First-principles data

Calculations on the gas-phase reaction SiEtF3 → SiEtF2 + F with ωB97M(2)//PBE0-D3(BJ) yield a bond dissociation enthalpy (BDE) at 298 K of 680.3 kJ/mol.
With transition-state theory with Eckart tunneling on ωB97M-V//ωB97X-D3(BJ), we obtain for the gas-phase reaction Ru(chd)(CO)2 + Si(OH)(OSiH3)3 → RuH(OSi(OSiH3)3)(chd)(CO)2 (second reactant: a molecular model of a lone silanol; surface modeled: silica; chd: 1,3-cyclohexadiene) (remark: not checked against measurements; part of the path wasn't followed, so the barrier may be higher) a log₁₀ of the second-order rate constant (cm³ molecule⁻¹ s⁻¹) in the infinite-pressure limit at 100 °C of -25.5, a log₁₀ of the second-order rate constant (cm³ molecule⁻¹ s⁻¹) in the infinite-pressure limit at 200 °C of -24.0, a log₁₀ of the second-order rate constant (cm³ molecule⁻¹ s⁻¹) in the infinite-pressure limit at 300 °C of -22.9 and a log₁₀ of the second-order rate constant (cm³ molecule⁻¹ s⁻¹) in the infinite-pressure limit at 400 °C of -22.1.
With rev-vdW-DF2//r²SCAN+rVV10, we obtain for the reaction Ru(EtCp)(dmpd) → C14H19Ru* + H* (by C-H scission, with the H going to the surface's N; Ru(EtCp)(dmpd) = (2,4-dimethylpentadienyl)(ethylcyclopentadienyl)ruthenium) on pristine TiN(100) (in-plane cell area 1.16 nm²) (remark: r2SCAN+rVV10 missed its lab check on barriers) a barrier height measured from the adsorbed state of 1.11 eV and a transition-state energy relative to the separated reactants of 0.15 eV.
With DFT-r2SCAN, we obtain for an O atom (bonded to 2 In and 1 Zn; 2.86 Å from the defect) at interstitial H (charge -1; as a hydroxyl; nearest metals In at 2.6 Å, Zn at 2.6 Å, In at 2.7 Å, Zn at 2.7 Å and In at 2.8 Å) in a-InGaZnO (In:Ga:Zn = 5:1:6) (remark: such values missed their lab check; a learned potential made the glass; the structure isn't a minimum in HSE06; it may ionize in a larger cell; metals trap two of the electrons, and in HSE06 such forms are almost never as stable as charge +1) a nuclear quadrupole coupling constant C_Q of ¹⁷O of 4.62 MHz and an electric field gradient asymmetry parameter of 0.31.
Calculations on a Si dangling bond (backed by three Si, a centre of the Pb family) (charge +1; 1.5 Å into the Si from the interface; nearest its centre are Si at 0.0 Å, Si at 2.3 Å and Si at 2.4 Å) in a stack of SiO2-covered Si(110) (model #2) with PBEsol on HSE06 geometries (remark: atoms' shifts narrowly missed their lab check; one small model of the interface) yield a defect-induced initial-state Si 2p binding-energy shift for one atom 3.9 Å from the defect center (higher-valued of 2 site types at that distance) of 0.36 eV, an initial-state O 1s binding energy shift due to the defect, for a single atom 3.9 Å from the defect centre of 0.25 eV, an initial-state Si 2p binding energy shift due to the defect, for a single atom 4.1 Å from the defect centre of 0.30 eV and a defect-induced ΔEB(Si 2p) (initial state, averaged over 2 atoms 4.2 Å from the defect center) of 0.29 eV.
With rev-vdW-DF2 on r²SCAN+rVV10 geometries, we obtain for the reaction Si-N + CH3OH → Si-OCH3 + H-N of one molecule with one Si-N bond in hydrogenated amorphous silicon nitride (SiN:H) with 20% H (modelled as Si44N62H26) (at one 1.79 Å bond picked for a low transition state and for a low product, with the attacked Si bonded to 1 H and 3 N, and the leaving N to 1 H and 2 Si at angles of 109° and 136° to the bond) (remark: the same calculation in r2SCAN+rVV10 missed its lab check on reaction energies; the glass is a bond-switching model; the molecule falls apart with next to no barrier; includes a lasting rearrangement of the glass) a ΔEr with respect to the isolated gas molecule and the empty glass host (exothermic if < 0) of -0.98 eV.
With PBEsol ΔSCF on r²SCAN+rVV10 geometries, we obtain for a surface Ir atom (bonded to O and 9 Ir, and to S of the adsorbate; 1.1 Å below the adsorbate-free surface's top heavy atom; one of 2 alike) beside adsorbed atomic S on Ir(111), with a quarter layer of O in fcc hollows (2×2) (coverage 0.98 per nm²) an Ir 4f7/2 core-level binding energy (CLBE, Fermi-level reference, aligned to one measured peak) of 60.97 eV and an Ir 4f7/2 relative binding energy (substrate line set to zero) of 0.16 eV.
With LC-ωPBE-D3(BJ)/SMD//B3LYP-D4, we obtain for Ge–Si bond oxidation in Ge(SiH3)2F-SiH3 (SiGe model cluster) by aqueous HO2⁻ (with 3 extra water molecules treated explicitly, 1 mol L⁻¹ etchant, oxidation via a multistep mechanism) (remark: this method missed its lab check; ωB97M-V's barriers for Ge and SiGe are far above those from measured etch rates) a maximum Gibbs energy rise from the reactants or any on- or off-path minimum to a later transition state at 25 °C of 76.1 kJ/mol and a base-10 logarithm of the per-bond Eyring rate in s⁻¹ at 25 °C and an etchant concentration of 1 mol L⁻¹ of -0.5.
With PBEsol + Landauer transport, we obtain for the asymmetric 54.0° grain boundary (-2 -11 8)/(-4 -1 2) (Σ63) in fluorite CoSi2 (remark: the same calculation in r2SCAN missed its lab check on pure metals' clean boundaries; may depend on the cell's size; may not be converged) an area-specific resistance of 2.09 fΩ m², an average probability that an electron coming from the (-2 -11 8) grain is reflected of 62.7 %, an average probability that an electron coming from the (-4 -1 2) grain is reflected of 62.9 % and a Landauer conductance per unit cross-sectional area of 0.3005 ×10¹⁵ S/m².
With CCSD(T)//PBE0-D3(BJ), we obtain for the gas-phase reaction SiH3(NCO) → SiH2 + HNCO (remark: not checked against measurements) a reaction enthalpy at 298 K of 307.1 kJ/mol.
Calculations on H at an interstitial site (H_i) in Al1 C1 Ti2 (P63/mmc) (p(H2) = 1 bar, compound formation neglected) with RPBE on rescaled r²SCAN geometries (remark: not checked against measurements) yield a log₁₀ ceq (dissolved H atoms per host atom, T = 100 °C) of -3.0, a log₁₀ ceq (dissolved H atoms per host atom, T = 400 °C) of -3.3 and a log₁₀ ceq (dissolved H atoms per host atom, T = 800 °C) of -3.3.
Calculations on the gas-phase ion-pair dissociation e⁻ + HfOBr2 → HfBr2⁺ + O⁻ + e⁻ with CCSD(T)//ωB97X-D3(BJ) (remark: not checked against measurements) yield a thermochemical reaction threshold ΔE(0 K) of 13.44 eV.
Calculations on Sb substituting for As at the (111) coherent twin boundary in gallium(III) arsenide (GaAs) (F-43m) (rotation twin, q = 0) with r²SCAN (VASP) yield a relaxation volume far from the fault of 11.4 Å³.
Calculations on Cu at an interstitial site (Cu_i) in corundum (aluminum oxide) (+1 charge state, 1 × 10²⁰ defects per cm³, excluding scattering by free carriers, isotropic average) with HSE06 (partly with r²SCAN force constants) + T-matrix and Boltzmann transport (remark: the same calculation in r2SCAN missed its lab check on dopants that give free carriers; the defect's scattering is probably a little low) yield a relative decrease in lattice thermal conductivity κL at 300 K of 24 % and an excess thermal resistivity at 300 K of 8.4 m K/kW.
With PBEsol (partly with r²SCAN force constants) + T-matrix and Boltzmann transport, we obtain for interstitial Fe in ZnInGaO4 (R3m) (ordered model, charge +3, 5 unpaired electrons, no free-carrier scattering, 1e20 defects/cm³, 300 K, relaxation-time approximation) (remark: the same calculation in r2SCAN missed its lab check on dopants that give free carriers; the defect's scattering is probably a little low; leaves out scattering by the defect's spin or reorientation; the real, disordered material conducts heat much less well) a vibrational frequency below which modes carry 50% of the phonon heat flux of 1.2 THz and a mean free path below which phonons carry 50% of the heat of 390 nm.
Calculations on acetylacetone (enol) adsorbed on bare hexagonal La2O3(0001) (0.83 intact molecules per nm²) with r²SCAN+rVV10 (remark: at best metastable, as a reacted form is lower in r2SCAN+rVV10) yield a shortest adsorbate–surface C–La distance of 2.87 Å, a shortest adsorbate–surface O–La distance of 2.48 Å, a shortest adsorbate–surface C–O distance of 1.43 Å, a maximum change in C–C bond length upon adsorption of 0.138 Å, a largest change in C-O bond length on adsorption of 0.123 Å and a largest change in O-H bond length on adsorption of -0.033 Å.